Simulation summary

Formula & Case & Functional & Remark & Result \\
\hline
α-cristobalite SiO2(101) with 4.9 single silanols per nm² & Ir atom (in a molecule with no bond to the surface; bonded to 9 C) of intact adsorbed (1,5-cyclooctadiene)(ethylcyclopentadienyl)iridium, coverage 0.61 per nm² & r2SCAN ΔSCF on r2SCAN+rVV10 geometries & not checked against measurements; less sure for a transition metal in a compound & core-level Ir 4f7/2 binding-energy shift (relative to Ir bonded to 9 C in gaseous Ir(EtCp)(cod)) 0.25 eV; initial-state part of the Ir 4f7/2 shift (relative to Ir bonded to 9 C in gaseous Ir(EtCp)(cod)) 0.82 eV; final-state (screening) part of the Ir 4f7/2 shift (relative to Ir bonded to 9 C in gaseous Ir(EtCp)(cod)) -0.57 eV \\
clean Cu(111) & Ir atom (bonded to 5 C, and to 4 Cu of the surface) of intact adsorbed (1,3-cyclohexadiene)(methylcyclopentadienyl)iridium, adsorption density 0.67 nm⁻² & RPBE ΔSCF on r2SCAN+rVV10 geometries & not checked against measurements; partly dissociated, with a bond stretched by over 18%; less sure for a transition metal in a compound & core-level Ir 4f7/2 binding-energy shift (relative to Ir bonded to 9 C in gaseous Ir(MeCp)(chd), after adding the adsorbate-free surface's work function) -1.31 eV \\